crystal & space group & system & functional & result \\
\hline
ScZrZn$_2$(110) & Fm$\bar{3}$m & 11.6 Å thick & HSE12s+SOC & theoretical electronic band gap 0.0 eV \\
MgCd$_2$SeTe$_2$ & P1 & Sb dopant on a Se site (Sb$_\text{Se}$) (next to 2 Cd and 2 Mg), 1-in-6 replacement & HSE06 & theoretical largest E$_g$ near the Fermi energy 0.724 eV; theoretical HOMO-LUMO gap 0.671 eV; total spin magnetic moment of the cell 1 Bohr magnetons; largest atomic spin magnetic moment 0.421 Bohr magnetons \\
TaRh$_2$(010) & Cmcm & 11.9 Å thick & r2SCAN & density of states within about 0.2 eV of the Fermi energy 0.714 states/eV per atom \\
Ag$_3$SF$_2$(010) & Immm & 7.3 Å thick & MS-B86bl & work function φ 4.8 eV \\